Simulation summary

GdAuSn in #186 by r²SCAN => resistivity × MFP, worst axis 139 ×10⁻¹⁶ Ω m²